According to DD-PBE0, CO2 (R-3m) has an absorption index k at 589 nm of 0.000 and an absorption index k at 193 nm of 0.000. At the RS-DDH level, orthorhombic SiS2 (Ibam) (-4.5% biaxial strain in the (010) plane) shows an absorption index k at 589 nm of 0.000. According to PBEsol, VNbGe2 (#187) (at 5 GPa) (remark: doubtful) has an absorption index k at 589 nm of 2.151. At the evGW@r2SCAN level, MoS2 (P-6m2) (remark: doubtful) shows an absorption index k at 589 nm of 0.001. At the MS0 level, In4AlP4Sb (#44) ((001) in-plane biaxial strain of +3%) (remark: doubtful) shows an absorption index k at 589 nm of 0.455. According to PBEsol, SnCdSSe (P2/m) (-2.4% biaxial strain in the (001) plane, other dimensions held) (remark: doubtful) has an absorption index k at 589 nm of 1.946. At the PBEsol level, WSn2O6 (#136) (remark: doubtful) shows an absorption index k at 589 nm of 1.178. According to r2SCAN, Cr2B (I4/mcm) (remark: doubtful: two programs disagree under PBEsol) has an absorption index k at 589 nm of 3.888. At the DD-RSH-CAM level, RbBrI6 (#12) (at the lattice parameters of CsBrI6) (remark: doubtful) shows an absorption index k at 589 nm of 0.000. At the HSE06 level, W3MoO12 (I4mm) (+2.4% uniaxial strain along [100]) (remark: doubtful) shows an absorption index k at 589 nm of 0.017. At the sX-LDA level, O (P42/mnm) (at 6 GPa) shows an absorption index k at 589 nm of 0.000 and an absorption index k at 193 nm of 0.000. At the TASK level, SnAsS3 (#12) (remark: doubtful) shows an absorption index k at 589 nm of 0.003 and a real part of the complex refractive index at 193 nm of 1.701.